First-principles data

Q: What does HSE06 give for a Sc atom occupying a Si lattice site adjacent to a Sc atom occupying a Si lattice site in 4H-SiC (P63mc) (on two quasi-cubic Si lattice sites, total spin moment 0 μB in the 0 charge state and 1 μB in the -1 charge state, a metastable rather than ground state in the -1 charge state) (remark: the spin is unsure; may be a broken-symmetry spin state; such energies were too low in their lab check)?
A: The E_em for electron capture at q = 0 (vertical, if radiative) is 2.19 eV, the vertical absorption energy for exciting an electron from the defect at charge -1 to the conduction band is 2.97 eV, the vertical emission energy for recombination of a valence band hole with the defect in charge state -1 is 0.17 eV and the vertical optical transition energy for hole ionization at q = 0 is 0.95 eV.

Task: estimate the r2SCAN result for Y on Hf's site next to a vacancy of O in monoclinic HfO2 (P21/c) (on the O site with 3 Hf neighbours at a mean 2.08 Å, net spin 0 μB at charge -1 and 1 μB at charge -2) (remark: the pair isn't bound at some charges; one charge would lose its carrier to a band; the host also self-traps holes; such energies were too low in their lab check).
Answer: vertical emission energy for recombination of a valence band hole with the defect in charge state -2 3.98 eV

Q: What does DD-r²SCAN give for As on Zr's site in monoclinic ZrO2 (P21/c) (net spin 1 μB at charge 0 and 0 μB at charge -1) (remark: one charge is never the lowest (negative U); the host also self-traps holes; such values missed their lab check)?
A: The vertical emission energy for recombination of a valence band hole with the defect in charge state -1 is 1.17 eV and the vertical optical transition energy for hole ionization at q = 0 is 3.60 eV.